Computed values

Crystal & System & Functional & Remark & Isotropic ²⁷Al hyperfine coupling a [MHz] & Axial ²⁷Al hyperfine coupling b (A∥ = a + 2b) [MHz] \\
\hline
AlN & germanium substitutional on aluminum neighboring a calcium substitutional on aluminum (GeAl–CaAl), charge -1, spin 1/2, about C1 symmetry, nucleus: Al with 4 N at 1.81 to 1.92 Å, 3.28 Å from the atom with the most spin & PBEsol on HSE06 geometries & this charge is never the stable one; the isotropic part lacks core polarization & 19.6 & 1.46 \\